Calculated properties

- NaAgClBr [R3m, rhombohedral], (0001) plane strained biaxially by +3%, remaining dimensions unchanged: PBE strain energy 7.203 meV/atom, average in-plane stress (tensile positive) 1.609 GPa
- MgMnOS [Cm, monoclinic], +3.6% strain along the [100] axis, no transverse cell relaxation: CHGNet 0.3.0 (machine-learned potential) strain energy 5.332 meV/atom, applied uniaxial stress (σ > 0 for tension) 3.092 GPa
- rock-salt AgCl [Fm-3m], -3% biaxial strain in the (111) plane, other dimensions held: PBE strain energy 12.48 meV/atom, average in-plane stress (tensile positive) -3.092 GPa
- thallium bismuth diselenide (TlBiSe2) [R-3m, rhombohedral], -1% (0001) biaxial strain: revPBE strain energy 1.223 meV/atom, average in-plane stress (tensile positive) -0.616 GPa
- La3Ni2B2N3 [I4/mmm, tetragonal], +1.2% (001) biaxial strain: MACE-MPA-0 (machine-learned potential) strain energy 2.580 meV/atom, average in-plane stress (tensile positive) 2.357 GPa
- ordered InP0.5As0.25Sb0.25 [P-4m2, tetragonal], -1.5% (001) biaxial strain: MACE-MPA-0 (machine-learned potential) strain energy 2.528 meV/atom, average in-plane stress (tensile positive) -0.918 GPa
- ordered W0.5Mo0.5S1.25Se0.75 [P3m1, trigonal], +1.2% (0001) biaxial strain: rVV10 strain energy 4.099 meV/atom, average in-plane stress (tensile positive) 2.725 GPa
- half-Heusler yttrium platinum bismuth, (111) plane strained biaxially by -4.5%, remaining dimensions unchanged: LDA strain energy 87.90 meV/atom, average in-plane stress (tensile positive) -14.53 GPa
- lithium orthotitanate (Li4TiO4) [Cmcm, orthorhombic], [001], [010] shear strain component = +2.25%: PBEsol strain energy 0.733 meV/atom, shearing stress 1.057 GPa
- ordered Mg0.5Zn0.5O [Cm, monoclinic], (001) plane strained biaxially by +1.5%, remaining dimensions unchanged: LDA strain energy 5.025 meV/atom, average in-plane stress (tensile positive) 4.496 GPa
- ordered TaAs0.5P0.5 [Imm2, orthorhombic], (001) plane strained biaxially by -2.25%, remaining dimensions unchanged: PET-MAD-S 1.6 (machine-learned potential) strain energy 23.68 meV/atom, average in-plane stress (tensile positive) -10.80 GPa
- L10 AuAg [P4/mmm, tetragonal], +0.5% (100) biaxial strain: EAM (force field) strain energy 0.488 meV/atom, average in-plane stress (tensile positive) 0.929 GPa
- InAl2As2Sb [Imm2, orthorhombic], +1.6% strain along the [010] axis, no transverse cell relaxation: LDA strain energy 2.380 meV/atom, applied uniaxial stress (σ > 0 for tension) 1.807 GPa
- CdHgPCl [Pmm2, orthorhombic], -2.4% (010) biaxial strain: PBE+D3(BJ) strain energy 6.565 meV/atom, average in-plane stress (tensile positive) -1.599 GPa
- Ni7Au [P4/mmm, tetragonal], (001) plane strained biaxially by -4.5%, remaining dimensions unchanged: EAM (force field) strain energy 63.06 meV/atom, average in-plane stress (tensile positive) -21.73 GPa
- SnGe2N4 [R3m], +2.4% biaxial strain in the (0001) plane, other dimensions held: PET-MAD-S 1.6 (machine-learned potential) strain energy 19.76 meV/atom, average in-plane stress (tensile positive) 11.32 GPa
- MgZn2O3 [P-3m1, trigonal], (0001) plane strained biaxially by +4.5%, remaining dimensions unchanged: PBEsol strain energy 45.14 meV/atom, average in-plane stress (tensile positive) 15.51 GPa
- PbSiGe2 [P-4m2], +0.5% biaxial strain in the (001) plane: PET-MAD-S 1.6 (machine-learned potential) strain energy 0.370 meV/atom, average in-plane stress (tensile positive) 0.450 GPa
- CsTlF3 [Fm-3m, cubic], -2% (001) biaxial strain: PET-MAD-S 1.6 (machine-learned potential) strain energy 4.805 meV/atom, average in-plane stress (tensile positive) -1.827 GPa
- indium monoiodide (InI), 2D sheet, +1% in-plane uniaxial strain perpendicular to the shortest lattice vector, other dimensions fixed: LDA strain energy 0.236 meV/atom, in-plane uniaxial stress (+ tensile, − compressive) 0.173 N/m
- InGa2P3 [P3m1, trigonal], -1.2% (11-20) biaxial strain: GFN1-xTB (tight binding) strain energy 2.990 meV/atom, average in-plane stress (tensile positive) -1.714 GPa
- ordered Hf0.5Zr0.5TeSe, 2D sheet, -0.8% equibiaxial in-plane strain: PET-MAD-S 1.6 (machine-learned potential) strain energy 1.251 meV/atom, average in-plane stress σ_2D (+ tensile, − compressive) -0.587 N/m
- PtPdF8 [C2], +1% uniaxial strain along [100]: PBE strain energy 0.056 meV/atom, applied uniaxial stress (σ > 0 for tension) 0.205 GPa
- Ag2In2SeTe3 [C2], +1.2% biaxial strain in the (001) plane: PBEsol strain energy 1.395 meV/atom, average in-plane stress (tensile positive) 0.637 GPa
- WSe2, sheet, +1.2% biaxial strain in its plane: PBE strain energy 3.864 meV/atom, average in-plane stress σ_2D (+ tensile, − compressive) 1.666 N/m
- VCo2NiSi2 [Pmc21, orthorhombic], +1.6% (001) biaxial strain: SevenNet-0 (machine-learned potential) strain energy 3.026 meV/atom, average in-plane stress (tensile positive) 2.421 GPa
- PdNiGe2 [P21/m, monoclinic], +2% (001) biaxial strain: PET-OMAD-S (machine-learned potential) strain energy 6.321 meV/atom, average in-plane stress (tensile positive) 3.388 GPa
- 14H-carborundum, -0.75% (10-10) biaxial strain: PET-OMat-S (machine-learned potential) strain energy 2.036 meV/atom, average in-plane stress (tensile positive) -4.155 GPa
- α-zinc(II) sulfate, uniaxial [010] strain of -1.6%: PET-OMAD-S+D3(BJ) (machine-learned potential) strain energy 0.776 meV/atom, applied uniaxial stress (σ > 0 for tension) -1.422 GPa
- ordered TlCl0.5I0.5, 2D sheet, +6% equibiaxial in-plane strain: PBE strain energy 24.83 meV/atom, average in-plane stress σ_2D (+ tensile, − compressive) 0.936 N/m
- ordered CuIn0.5Al0.5O2 [C2/m, monoclinic], -1% (001) biaxial strain: PBEsol strain energy 2.198 meV/atom, average in-plane stress (tensile positive) -3.027 GPa
- Co3NiSi8 [Cmmm, orthorhombic], uniaxial [100] strain of +1.5%: GFN1-xTB (tight binding) strain energy 1.149 meV/atom, applied uniaxial stress (σ > 0 for tension) 1.701 GPa